Simulation summary

We ran r²SCAN on Th₅Co₂ [C2/c] and found that its net magnetic moment is 0.00 μB/atom.
We ran r2SCAN+U on SrNi₂V₂O₈ [I4₁cd] and found that its density is 4.67 g/cm³ and its energy above competing phases is -8 meV/atom.